Q: What does DFT (r2SCAN) give for the pyrochlore gadolinium ruthenate(110) surface?
A: The work function φ is 4.20 eV.

Task: estimate the DFT (r2SCAN) result for the ZrTa$_5$C$_5$(101) surface (space group C2/m).
Answer: work function φ 3.64 eV

Task: estimate the DFT (r2SCAN) result for the HfMoGe(210) surface (space group Pnma).
Answer: work function φ 4.40 eV

Q: What does DFT (r2SCAN) give for the Tm$_2$SnTe(101) surface (space group I4$_1$/amd)?
A: The work function φ is 3.63 eV.

Task: estimate the DFT (PBEsol) result for the BiSc$_3$Te$_2$(011) surface (space group Cmcm).
Answer: work function φ 3.46 eV

Q: What does DFT (PBEsol) give for the (10-10) surface of Ta3AsTe3 (space group P63/m)?
A: The work function φ is 4.70 eV.

Q: What does DFT (r2SCAN) give for the Zr$_2$Mn$_3$Ir(10-17) surface (space group R-3m)?
A: The work function φ is 3.78 eV.

Task: estimate the DFT (r2SCAN) result for the CaAu(010) surface (space group Cmcm).
Answer: work function φ 2.62 eV

Q: What does DFT (r2SCAN) give for the Sc$_2$GeO$_2$(101) surface (space group I4/mmm)?
A: The work function φ is 3.51 eV.

Task: estimate the r2SCAN+rVV10 result for the Ni$_2$Ir(011) surface (space group Immm).
Answer: work function φ 4.97 eV

Task: estimate the DFT (r2SCAN) result for the HfRhGa(110) surface (space group Pnma).
Answer: work function φ 4.12 eV

Task: estimate the r2SCAN+rVV10 result for the Sc$_5$Te$_4$(210) surface (space group I4/m).
Answer: work function φ 3.21 eV

When Th (Fm-3m) is measured, the work function is 3.46 eV.
Task: estimate the r2SCAN+rVV10 result for the face-centered cubic thorium(331) surface.
Answer: work function φ 3.21 eV

Q: What does r2SCAN+rVV10 give for the (111) surface of LaPt2Ge2 (space group P4/nmm)?
A: The work function φ is 3.98 eV.

Q: What does r2SCAN+rVV10 give for the Sc$_8$N$_5$(10-17) surface (space group R-3m)?
A: The work function φ is 3.16 eV.

Task: estimate the r2SCAN+rVV10 result for the (10-12) surface of V2AlN (space group P63/mmc).
Answer: work function φ 3.92 eV

Task: estimate the DFT (r2SCAN) result for the Chevrel-phase YMo$_6$Se$_8$(01-12) surface.
Answer: work function φ 5.09 eV

Q: What does DFT (r2SCAN) give for the Pd$_{16}$B$_3$(40-1) surface (space group C2/c)?
A: The work function φ is 5.04 eV.

Task: estimate the DFT (r2SCAN) result for the (001) surface of Ca2AuN (space group Cmcm).
Answer: work function φ 3.10 eV

Q: What does DFT (r2SCAN) give for the (111) surface of Ho2Au2In (space group P4/mbm)?
A: The work function φ is 3.51 eV.

Task: estimate the DFT (r2SCAN) result for the TiGeSi(010) surface (space group Cmcm).
Answer: work function φ 4.17 eV

Task: estimate the DFT (r2SCAN) result for the (211) surface of Y2PdIn (space group Fm-3m).
Answer: work function φ 3.37 eV

Task: estimate the DFT (r2SCAN) result for the ordered Zr$_{0.5}$Ti$_{0.5}$Zn(103) surface (space group P4/mmm).
Answer: work function φ 4.11 eV

Q: What does DFT (r2SCAN) give for the (001) surface of La2PdAl4Ge2 (space group I4/mmm)?
A: The work function φ is 2.03 eV.

Q: What does DFT (PBEsol) give for the CrSi2-type tantalum digermanide(10-10) surface?
A: The work function φ is 4.23 eV.

Q: What does DFT (r2SCAN) give for the Ti$_6$ZnSn(111) surface (space group Pm-3)?
A: The work function φ is 3.68 eV.

Experimentally, HfN (Fm-3m) has a work function of 3.7 eV.
Q: What does DFT (r2SCAN) give for the (10-10) surface of HfN (space group P63/mmc)?
A: The work function φ is 3.28 eV.

Task: estimate the DFT (r2SCAN) result for the TaRuPd$_2$(001) surface (space group P4/mmm).
Answer: work function φ 4.17 eV

Q: What does DFT (PBEsol) give for the Ti$_2$WSi$_2$(211) surface (space group P4/mbm)?
A: The work function φ is 4.42 eV.

Task: estimate the DFT (r2SCAN) result for the NiPdSi$_2$(11-1) surface (space group P2$_1$/m) (spin-restricted).
Answer: work function φ 4.82 eV

Q: What does r2SCAN+rVV10 give for the Y$_2$Hf$_2$N$_3$(20-1) surface (space group C2/m)?
A: The work function φ is 3.14 eV.

Q: What does DFT (r2SCAN) give for the CoBe$_3$(110) surface (space group I4/mmm)?
A: The work function φ is 4.92 eV.